Calculated properties

DFT-PBEsol gives a (100) surface slab of Lu2Pd2In (about 8 Å thick (on the ordered crystal's own axes), with La for the outermost Lu) (remark: doubtful) an average DOS within approximately ±0.2 eV of the Fermi level of 0.691 states/eV per atom.
PBE+D3(BJ) predicts that a chlorine dopant on a selenium site (site 1 of 3) in trigonal HfSnSe3Te in P3m1 (8.33% Cl) has an average DOS within approximately ±0.4 eV of the Fermi level of 0.243 states/eV per atom.
GLLB-SC predicts that the (11-20) face of trigonal ordered Ga0.5Al0.5N in P3m1 (6.3 Å film) has a calculated direct gap Eg,dir of 4.296 eV.
DFT-PBEsol predicts that monoclinic Li2Ga2SeS3 in Cm has a highest Gamma-point phonon wavenumber of the calculated cell of 488.6 cm⁻¹ and an excess enthalpy over a mechanical mixture of R3m LiGaS2 and R3m LiGaSe2 of 25.60 meV per atom.